Simulation summary

rev-vdW-DF2 run on WOI4(ads) → WOI3(ads) + I(ads) on the W(110) surface (remark: this method missed its lab check; a reactant or product has no intact minimum) finished: apparent activation energy relative to the gas-phase reactant = -7.06 eV
RPBE//rev-vdW-DF2 run on loss of iodine from SiI3OCH(CH2N(CH3)2)(CH3)* to form SiI2OCH(CH2N(CH3)2)(CH3)* and I* on the Si-terminated (111) facet of NiSi2 finished: apparent activation energy relative to the gas-phase reactant = 0.74 eV
RPBE//rev-vdW-DF2 run on reaction Mo(CH2CHCH2)Cp(CO)2* → Mo(CH2CHCH2)(CO)2* + (Cp)* on Mo(110) precovered with 2.9 CH2CHCH2 per nm², surface cell area 1.75 nm² (remark: the layer rearranges into a higher form than its reference, and a lower one may exist; the search may have missed a lower arrangement of the layer; a lower path may have been missed; only an estimate, as no saddle converged; DFT didn't follow the whole path) finished: apparent activation energy relative to the gas-phase reactant = 3.29 eV
rev-vdW-DF2 run on *RhCl(PF3)2 → *Rh(PF3)2 + *Cl on NH*-precovered Rh(111), 3.8 NH* nm⁻², surface cell area 1.57 nm² (remark: this method missed its lab check on clean surfaces' barriers) finished: apparent activation energy relative to the gas-phase reactant = -2.90 eV, transition-state energy relative to that on the clean surface, both referenced to the gas phase = 0.35 eV
RPBE//rev-vdW-DF2 run on reaction RhH(PF3)4* → RhH(PF3)3* + PF3* on Si-terminated MnP-type RhSi(011) (axes b < a < c) precovered with 5.1 I per nm², surface cell area 1.58 nm² (remark: the layer rearranges into a higher form than its reference, and a lower one may exist; the search may have missed a lower arrangement of the layer) finished: apparent activation energy relative to the gas-phase reactant = 2.67 eV
optB88-vdW//rev-vdW-DF2 run on the reaction C2H2* → 2 CH* on Ir(111) precovered with 16.5 Si per nm², 1.03 nm² cell (remark: the same calculation in rev-vdW-DF2 missed its lab check on clean surfaces' barriers; the layer has a lower arrangement that the search missed; the surface itself rearranges; the layer is metastable) finished: apparent activation energy relative to the gas-phase reactant = -1.41 eV
optB88-vdW//rev-vdW-DF2 run on reaction AlH3(N(CH3)3)* → AlH3* + N(CH3)3* on Al/Sc-terminated Al3Sc(111) precovered with 10.3 Sc per nm², surface cell area 1.16 nm² (remark: the same calculation in rev-vdW-DF2 missed its lab check on clean surfaces' barriers; further bonds break past the saddle) finished: apparent activation energy relative to the gas-phase reactant = -2.18 eV
RPBE//rev-vdW-DF2 run on C2H6(ads) → C2H5(ads) + H(ads) on NiAl(110) with mixed Al/Ni termination finished: apparent activation energy relative to the gas-phase reactant = 1.76 eV